## Mo3Mn [P4/mmm], (101) surface
r²SCAN results
specific surface energy: 2.9 J/m²

## Rb3SbTe4 [Pnma], (102) surface
r2SCAN+rVV10 results
specific surface energy: 0.3 J/m²

## Sr2RhO5 [P21/c], (001) surface
r²SCAN results
remark: may be polar
specific surface energy: 0.7 J/m²

## Mn3PdP4 [P21/m], (20-1) surface
r²SCAN results
specific surface energy: 1.0 J/m²